Calculated properties

Cu₂CdSnTe₂S₂ [Fmm2, #42] ((001) in-plane biaxial strain of +1%) was studied in HSE06+D3(BJ)-ATM, where its calculated band gap equals 0.52 eV.
Within LAK, ZrFe₄Al₈ [I4/mmm, #139] (NSP calculation) is found to have a calculated band gap of 0.00 eV.
Within DFT (r2SCAN), GaAlSb2 [P3m1] (-1.5% biaxial strain in the (10-10) plane, other dimensions held) is found to have a calculated band gap of 0.79 eV.
Within hybrid DFT (HSE06), YSc₂In₃N₆ [P4mm, #99] (P4mm-ordered, unlike-pair fraction 40%) is found to have a calculated band gap of 1.58 eV.